Simulation summary

We ran PBEsol+D3(BJ) on ordered Sr$_{0.25}$Ca$_{0.75}$O in Pm-3m ((001) in-plane biaxial strain of +2%) and found that its volume per atom is 14 Å³ per atom.
We ran LDA on HfZrMoIr in P4mm and found that its density of states within about 0.2 eV of the Fermi energy is 0.849 states/eV per atom and its average electron speed at the Fermi level is 3.233 10⁵ m/s.
When ordered Si$_{0.625}$Ge$_{0.375}$ in P1 is calculated with r2SCAN, the volume per atom is 19 Å³ per atom.
When SrPt$_{3}$In$_{2}$ in P6/mmm (with the lattice vectors of SrPt$_{3}$Al$_{2}$) is calculated with SCAN (remark: doubtful), the density of states within about 0.2 eV of the Fermi energy is 0.285 states/eV per atom.